{"formula": "tetragonal SrPbWMoO₈", "sg": "I4̄, No. 82", "case": "fixed BaSrWMoO₈ cell", "xc": "HSE06+BSE", "binding energy of the lowest direct exciton [eV]": 1.331, "energy of the lowest bright exciton [eV]": 3.718, "refractive index at 589 nm with excitons": 2.188}
{"formula": "orthorhombic ZnGeO₃ (zinc metagermanate)", "sg": "Amm2, No. 38", "xc": "G0W0+BSE", "binding energy of the lowest direct exciton [eV]": 0.525, "refractive index at 589 nm with excitons": 1.745}
{"formula": "ZnWO4", "sg": "I41/a", "xc": "HSE06+BSE", "binding energy of the lowest direct exciton [eV]": 0.533, "refractive index at 589 nm with excitons": 2.258, "experiment": "ZnWO4 (P2/c): refractive index = 2.2"}
{"formula": "scheelite calcium tungsten oxide", "xc": "HSE06+BSE", "binding energy of the lowest direct exciton [eV]": 1.419, "energy of the lowest bright exciton [eV]": 4.477, "refractive index at 589 nm with excitons": 2.058, "experiment": "refractive index = 1.92 (tetragonal, anisotropic)"}